According to PET-OMAD-S (machine-learned potential), ordered Sn₀.₅Ge₀.₅N (Ima2, No. 46) (-2.25% biaxial strain parallel to (001), zero out-of-plane strain) has an energy relative to the unstrained cell of 12.28 meV/atom and a mean in-plane stress, positive in tension of -6.665 GPa. At the RPBE level, Ba2Sn (Pnma) (+4.5% uniaxial strain along [001]) shows an energy relative to the unstrained cell of 8.056 meV/atom and a uniaxial stress, positive in tension of 1.252 GPa. According to PBE, WO₃ (Im-3, No. 204) ([001], [110] shear strain component = +3.6%) has an energy relative to the unstrained cell of 3.864 meV/atom and a shear stress of 2.464 GPa. According to PET-OMAD-S (machine-learned potential), Cd2TiSnO6 (R3) (-2% biaxial strain in the (0001) plane) has an energy relative to the unstrained cell of 9.109 meV/atom and a mean in-plane stress, positive in tension of -5.963 GPa.